DFT results

C<sub>2</sub>Th in No. 139, nonmagnetic calculation by DFT-r2SCAN => ΔH<sub>f</sub> -0.36 eV atom⁻¹; vs measured: C2Th (monoclinic, C2/c): formation enthalpy -117.2 kJ/mol, or -0.4049 eV/atom (298 K)
Sc2B3C in P6/mmm, (0001) surface by DFT-PBEsol => surface energy 3.24 J/m^2
Na<sub>2</sub>O<sub>3</sub>Ti in No. 9 by DFT-r2SCAN => net magnetization 0.00 Bohr magnetons per atom
Be<sub>8</sub>Hg<sub>30</sub>Se<sub>40</sub>SnTc in No. 1 by DFT-HSE06 => theoretical E<sub>g</sub> 0.49 eV
Cu2Ti3O8 in C2/m, (100) surface by r²SCAN+U+rVV10 => E<sub>vac</sub> − E<sub>VBM</sub> 7.03 eV
Ti8SnO in C2221 by DFT-PBEsol => bulk modulus B 131 GPa
Hf<sub>8</sub>In<sub>4</sub>N<sub>5</sub> in No. 164 by DFT-r2SCAN => bulk modulus B 159 GPa
GaAlS3 in Pnma, (100) surface by r²SCAN+rVV10 => surface energy 0.38 J/m^2
Hf<sub>2</sub>O<sub>6</sub>Zr in No. 14, O vacancy by r²SCAN, against HSE06's band edges => donor depth below E<sub>c</sub> 1.40 eV, distance of the deepest charge transition level from the closer band edge 2.01 eV
LaO<sub>4</sub>Ta in No. 4 by HSEsol => theoretical min. direct gap 4.95 eV, mass density 7.95 g/cc, energy relative to competing phases -52 meV/atom
9R-SiC in R3m by DFT-r2SCAN => electron effective mass m* 0.37 mₑ; vs measured: SiC (α, wurtzite, P63mc): electron mass 0.6 m_e
Mn2GeO4 in Pnma by r²SCAN+U => average volume per atom 12.2 Å^3/atom
F<sub>4</sub>Na<sub>2</sub>O<sub>2</sub>Te in No. 136 by r²SCAN+rVV10 => shear modulus μ 18 GPa, Young modulus 48 GPa
CuO<sub>6</sub>V<sub>2</sub> in No. 60 by DFT-r2SCAN => shear modulus μ 29 GPa, Young modulus 74 GPa
Cs3Lu2Sc7Te12 in C2/m by r²SCAN+rVV10 => mass density 5.82 g/cc, energy relative to competing phases 18 meV/atom, crystal binding energy relative to isolated atoms 4.40 eV atom⁻¹, DOS at E<sub>F</sub> 0.33 per eV per atom
Al<sub>9</sub>Cu<sub>5</sub>Fe<sub>15</sub> in No. 65 by DFT-r2SCAN => mass density 6.50 g/cc, energy relative to competing phases 76 meV/atom, crystal binding energy relative to isolated atoms 4.34 eV atom⁻¹, DOS at E<sub>F</sub> 0.46 per eV per atom
BLiO<sub>5</sub>Te in No. 9 by DFT-r2SCAN => ΔH<sub>f</sub> -1.77 eV atom⁻¹
NaNi<sub>2</sub>O<sub>6</sub>Sc in No. 12 by r²SCAN+U+rVV10 => net magnetization 0.00 Bohr magnetons per atom
CaN2 in I4/mmm by DFT-r2SCAN => ΔH<sub>f</sub> -0.65 eV atom⁻¹
Al<sub>2</sub>CuRu in No. 123, (110) facet by DFT-r2SCAN => work function φ 4.78 eV
B<sub>2</sub>H<sub>2</sub>N<sub>5</sub>Sc<sub>7</sub> in No. 156 by DFT-r2SCAN => mass density 3.98 g/cc, energy relative to competing phases 53 meV/atom, crystal binding energy relative to isolated atoms 5.94 eV atom⁻¹, DOS at E<sub>F</sub> 0.18 per eV per atom
Cs<sub>2</sub>HfO<sub>3</sub> in No. 64 by r²SCAN+rVV10 => Wulff-averaged surface energy 0.38 J/m^2, proportion of the equilibrium particle surface occupied by the dominant facet type 50 %, flatness of the equilibrium crystal habit 1.38, elongation of the Wulff shape 2.24, Wulff crystal sphericity 0.75, formation energy ΔE<sub>f</sub> for a 5 nm crystallite -2.572 eV atom⁻¹
ordered AgGa<sub>0.5</sub>Al<sub>0.5</sub>O<sub>2</sub> in No. 7 by DFT-HSE06 => net magnetization 0.00 Bohr magnetons per atom
Cu<sub>3</sub>LaO<sub>12</sub>Rh<sub>4</sub> in No. 204 by DFT-r2SCAN => mass density 7.50 g/cc, crystal binding energy relative to isolated atoms 4.84 eV atom⁻¹